DFT results

tetragonal Au2CoSr2O6 in #139
functional: PBE+U
lattice constant a: 3.737 Å
lattice constant c: 21.76 Å

rhombohedral SnZnCdGeO6 in #146
functional: SevenNet-l3i5 (machine-learned potential)
elastic constant C44: 20.62 GPa
Poisson's ratio (Hill average): 0.372
longitudinal speed of sound in a polycrystal: 5.512 km/s
transverse speed of sound in a polycrystal: 2.489 km/s
elastic Debye temperature: 365.9 K

trigonal WTaS3Se in #156
functional: optB88-vdW
remark: doubtful: it includes the strain energy of another functional's geometry
energy of formation: -1.03 eV/atom

monoclinic Zn5HgTe6 in #8
functional: HSE06@PBE
calculated band gap: 1.64 eV

rhombohedral FeIrLi2O4 in #166, pressure: 3 GPa
functional: GGA-PBE
remark: doubtful: the run may have ended in a false, metastable or unconverged electronic or spin state
density of states within about 0.2 eV of the Fermi level: 0.959 states/eV per atom
spin polarisation near the Fermi level: 6.58 %
largest spin moment on one atom: 1.935 μB

β-SiC
functional: PBE+D3
energy of formation: -0.29 eV/atom
experiment: formation enthalpy = -65.3 kJ/mol, or -0.338 eV/atom (cubic, beta, 298.15 K)

trigonal Al6Zr3Hf3C10 in #156, biaxially strained by +4.5% in the (11-20) plane
functional: r²SCAN
lattice constant a: 3.430 Å
lattice constant c: 28.72 Å
density: 6.398 g/cm³
mean distance to the nearest neighbour: 2.161 Å
shortest distance from Zr to its first shell of neighbours: 2.322 Å
longest distance from Zr to its first shell of neighbours: 2.662 Å

cubic SnBaO3 in #221, +1% [001] uniaxial strain, lateral dimensions fixed
functional: r²SCAN
energy relative to the unstrained cell: 1.056 meV/atom
uniaxial stress, positive in tension: 2.759 GPa